Simulation summary

Within ωB97X-D3(BJ), WF6 + AlH3 → WHF5 + AlH2F (gas-phase ligand exchange) is found to have a ΔS_rxn at 298 K and 1 bar of 50.5 J/(mol K) and a change in zero-point energy on reaction of 5.2 kJ/mol.
the gas-phase reaction Al(CH3CH(CH3)O)(CH3)2 + SiH(OSiH3)3 → Al(Si(OSiH3)3)(CH3)2 + CH3CH(CH3)OH (second reactant: a molecular model of a hydride; surface modeled: silica) was studied in ωB97X-D3(BJ) (remark: the new group bends back onto the metal, which a surface may not allow), where its ΔS_rxn at 298 K and 1 bar equals -5.9 J/(mol K) and its change in zero-point energy on reaction equals 4.1 kJ/mol.
the gas-phase oxidative addition Ir(acac) + H2 → IrH2(acac) (acac: acetylacetonate) was studied in ωB97X-D3(BJ), where its ΔS_rxn at 298 K and 1 bar equals -107.1 J/(mol K) and its change in zero-point energy on reaction equals 15.9 kJ/mol.
Within ωB97X-D3(BJ), the oxo-transfer reaction MoO2Cl2 + CO → MoOCl2 + CO2 in the gas phase is found to have a ΔS_rxn at 298 K and 1 bar of 15.5 J/(mol K) and a change in zero-point energy on reaction of 6.1 kJ/mol.
the gas-phase oxidative addition MoI4 + NH3 → MoH(NH2)I4 was studied in ωB97X-D3(BJ), where its ΔS_rxn at 298 K and 1 bar equals -151.1 J/(mol K) and its change in zero-point energy on reaction equals 1.0 kJ/mol.
Within ωB97X-D3(BJ), the gas-phase protolysis RhCl(CO)2 + HN(CH3)2 → Rh(N(CH3)2)(CO)2 + HCl is found to have a ΔS_rxn at 298 K and 1 bar of -29.0 J/(mol K) and a change in zero-point energy on reaction of -13.5 kJ/mol.
the gas-phase reaction SiCl3(CH2CH2CH3) + SiH(NH2)3 → SiHCl2(CH2CH2CH3) + SiCl(NH2)3 (second reactant: a molecular model of a hydride on nitride; surface modeled: silicon nitride) was studied in ωB97X-D3(BJ), where its ΔS_rxn at 298 K and 1 bar equals 3.0 J/(mol K) and its change in zero-point energy on reaction equals 0.7 kJ/mol.
Within ωB97X-D3(BJ), TiF4 + SiH2I2 → TiF3I + SiH2FI (gas-phase ligand exchange) is found to have a ΔS_rxn at 298 K and 1 bar of 18.0 J/(mol K) and a change in zero-point energy on reaction of 1.4 kJ/mol.